{"compound": "amorphous Mg₁₄.₂₉Al₂₈.₅₇O₅₇.₁₄", "system": "interstitial F atom (Fᵢ), site-averaged", "method": "r²SCAN", "remark": "the same calculation in HSE06 failed its lab check; a learned potential made the glass", "E(0/-) - E_VBM [eV]": 0.13}
{"compound": "amorphous Si₄₀N₄₀O₂₀", "system": "Sb substituting for Si (Sb(Si)), site-averaged", "method": "r²SCAN", "remark": "the same calculation in HSE06 failed its lab check in oxides; a learned potential made the glass", "E(+/0) - E_VBM [eV]": 0.63, "E(0/-) - E_VBM [eV]": 1.10, "E(+/-) - E_VBM [eV]": 0.87}
{"compound": "amorphous Hf46Al29Ta25 oxide", "method": "r²SCAN+rVV10", "remark": "a learned potential made the glass", "high-frequency dielectric constant": 4.03, "static dielectric constant (electronic + ionic)": 16.2}
{"compound": "amorphous As₁₆Ge₁₅Te₆₉", "method": "r²SCAN+rVV10", "remark": "a learned potential made the glass", "density ρ [g/cm^3]": 5.39}